First-principles data

Compound & Case & Theory & Remark & Result \\
\hline
gaseous ZnMe2(OMe2)⁺ & doublet, cation of: (dimethyl ether)dimethylzinc & ωB97X-D3(BJ) & - & max. Hirshfeld spin population per Me ligand 0.62; Hirshfeld spin population on the dimethyl ether ligand 0.01 \\
pre-reactive complex for the oxidative addition reaction Co(CO)$_3$ + Si$_2$H$_6$ → Co(SiH$_3$)$_2$(CO)$_3$ in the gas phase & doublet state & PBE0-D3(BJ)//ωB97X-D3(BJ) & not checked against measurements & enthalpy change from the free reactants at 298 K -61.1 kJ mol⁻¹ \\
Hf$_{0.5}$Zr$_{0.5}$O$_2$ in the monoclinic P21/c phase with cation-site fractions of 12.5% Al and 6.25% Ti and a compensating O-site vacancy fraction of 3.12% & no applied stress, one SQS realization with cell contents Hf$_{13}$Zr$_{13}$Al$_4$Ti$_2$O$_{62}$ & r2SCAN+rVV10 & not checked against measurements & Hill average of the bulk modulus, K$_H$ 201 GPa; G$_{VRH}$ 89 GPa \\
tetragonal (P42/nmc) ZrO2 with Zn on 6.25% of the cation sites and compensating vacancies on 3.12% of the O sites & stress-free, one quasi-random Zr30Zn2O62 cell & r2SCAN+rVV10 & not checked against measurements & smallest of the three pseudocubic lattice parameters 5.080 Å; b$_{pc}$ (a$_{pc}$ ≤ b$_{pc}$ ≤ c$_{pc}$) 5.086 Å; max(a$_{pc}$, b$_{pc}$, c$_{pc}$) 5.174 Å \\
isolated neutral He–Be diatomic system & lowest electronic state found, positive when Be carries the partial positive charge & scalar-relativistic r2SCAN & - & dipole moment function μ(R) at R = 1.2 Å -4.24 D; dipole moment function μ(R) at R = 1.3 Å -3.97 D; dipole moment function μ(R) at R = 1.4 Å -3.63 D; dipole moment function μ(R) at R = 1.5 Å -3.24 D; dipole moment function μ(R) at R = 1.6 Å -2.85 D; dipole moment function μ(R) at R = 1.8 Å -2.09 D \\
(010)-oriented monoclinic HfO$_2$ between two (001)-oriented TiN electrodes with O added at an areal density of 3.7 nm⁻² & O atom (bonded to 1 Ti at 1.95 Å and 2 Hf at 2.12 to 2.21 Å; 3.1 Å from the defect's centre; 2.1 Å into the monoclinic HfO2(010) from the electrode's outer plane) at C on N's site (in the electrode's outer plane) in a stack & r2SCAN ΔSCF & atoms' shifts narrowly missed their lab check; one small model of the interface; the shift's zero is unsure by a few tenths of an eV & oxygen 1s core-electron binding energy relative to its average between 3 and 5.5 Å from the metal in defect-free monoclinic HfO$_2$(010) -0.57 eV \\
cyclo[CH$_2$CH$_2$CH$_2$CH$_2$CH$_2$]* on Ir(211) & - & detailed balance with unit sticking on rev-vdW-DF2 & this method missed its lab check on binding energies & log10 k$_{des}$(200 °C) in s⁻¹ 8.0; log10 k$_{des}$(300 °C) in s⁻¹ 9.4; log10 k$_{des}$(400 °C) in s⁻¹ 10.3 \\
the reaction N(CH3)2* → CH3NCH2* + H* on Al-terminated θ-CuAl2(001) & - & RPBE//rev-vdW-DF2 & the barrier may be too low, as DFT didn't follow the whole path & activation energy from the adsorbed reactant 0.89 eV \\
SiCl4 adsorbed on Si-terminated tetragonal MoSi2(112) precovered with 12.1 O per nm² & 1.24 nm² cell & optB88-vdW//rev-vdW-DF2 & the same calculation in rev-vdW-DF2 missed its lab check on clean surfaces; the surface itself rearranges; the layer has a lower arrangement that the search missed; may include a further rebuilding of the surface & E$_{ad}$ (negative = bound) -0.68 eV; adsorption energy penalty vs. the clean surface (positive = weaker binding) -0.17 eV \\
CH3 adsorbed on Al-terminated Al3Ti(110) & - & detailed balance with unit sticking on rev-vdW-DF2 & this method missed its lab check on binding energies & log10 k$_{des}$(200 °C) in s⁻¹ -4.3; log10 k$_{des}$(300 °C) in s⁻¹ -0.9; log10 k$_{des}$(400 °C) in s⁻¹ 1.4 \\
isolated neutral I–Cs diatomic system & lowest electronic state found, interaction energy divided by the bare nuclear Coulomb repulsion & scalar-relativistic r2SCAN & not checked against measurements & screening function at an interatomic distance of 2.4 Å 2.71e-05; screening function at an interatomic distance of 2.6 Å -0.000108; screening function at an interatomic distance of 2.8 Å -0.000195 \\
coincidence interface of NiAl(110) with bcc Ta(110) & heterointerface cell of 2:3 surface cells at 0°, Ta lattice strained to fit by 0.1% and 0.1% & DFT-r2SCAN & not checked against measurements; an idealized interface & work of separation between the interfacial NiAl layer and the rest of the NiAl 3.53 J/m^2 \\